Computed values

- GaN(101̄0) facet whose top Ga atoms each carry one OH and whose top N atoms each carry one H, etch step *NH + HBr(g) → Br (held as an anion, near the surface but with no covalent bond to it) + *NH-H (HBr splitting its H-Br bond), in-plane cell area of 0.99 nm²: RPBE//r2SCAN+rVV10 (remark: not checked against measurements; other bonds change too) reaction energy from separated reactants to product -0.36 eV
- ZrO2 (P42/nmc), Mg on Zr's site: DFT (r2SCAN) d_NN(Mg–O) at q = +2 2.03 Å, off-centre displacement of the Mg atom at charge +2 0.27 Å, d_NN(Mg–O) at q = 0 1.98 Å, off-centre displacement of the Mg atom at charge 0 0.31 Å
- gas-phase reaction Si(tBu)(NMe2)3 → Si(NMe2)3 + tBu: PBE0-D3(BJ) bond-breaking enthalpy at 298 K 305.9 kJ/mol, entropy change of the reaction at 298 K and 1 bar 229 J/(mol K)
- otherwise H-terminated Si(110), band of the Si-H stretch of SiH bonded to Ge (one mode per cell) at the reacting site after the step SiH3* → SiH* + H2(g) (at two bonded surface atoms (Ge-SiH3 and Ge-H)), simulation cell of 1.3 nm²: r2SCAN+rVV10 (remark: the product may have lower forms) harmonic frequency 2020 1/cm, anharmonic wavenumber estimated from a Morse potential 1942 1/cm, harmonic wavenumber after deuteration (H → D) 1453 1/cm